Simulation summary

With HSE, we obtain for yttrium dialuminide (YAl$_{2}$) [#191] (+2% equibiaxial strain in (0001)) a volume of 21.5 Å3/atom.
Calculations on VTa$_{2}$Si$_{2}$ [#127] with r2SCAN+SOC yield a volume of 14.8 Å3/atom.